Simulation summary

When a pair made of C substituting for O and Sr substituting for Hf in m-hafnium oxide (charge -1, spin 1/2, on the O site with 3 Hf at a mean 2.08 Å, about C1 symmetry, nucleus: Hf with 7 O at 2.04 to 2.23 Å, 3.11 Å from the atom with the most spin) is calculated with DFT-HSE06 (remark: the isotropic part lacks core polarization), the isotropic ¹⁷⁷Hf hyperfine coupling a is 23.7 MHz and the axial ¹⁷⁷Hf hyperfine coupling b (A∥ = a + 2b) is 1.67 MHz.